We ran r2SCAN+rVV10 on a surface O atom (bonded to 2 Hf, and to Co of the adsorbate; level with the adsorbate-free surface's top heavy atom) beside the adsorbed product of the step CCTBA → CO* + C11H10Co2O5* (CCTBA dissociates at its Co-C bond) on clean m-HfO$_2$(-111) (adsorption density 0.76 nm⁻²) (remark: the product may have lower forms) and found that its shortest O-Hf bond distance is 2.05 Å, its largest bond length d(O–Hf) is 2.06 Å and its O–Co bond length to the adsorbate is 2.01 Å.